First-principles data

Within rev-vdW-DF2, SiH2OC(CH3)(CHC(CH3)(O))(ads) on Ru(0001) (remark: this method missed its lab check) is found to have a ΔEf [CH4(g)/H2O(g)/SiH4(g)/H2(g) reference] of 1.44 eV.
MoO(PhEt) adsorbed on Mo(321) (PhEt: ethylbenzene) was studied in rev-vdW-DF2 (remark: this method missed its lab check), where its formation energy ΔEf with respect to solid molybdenum and gaseous CH4, H2O and H2 equals 3.34 eV.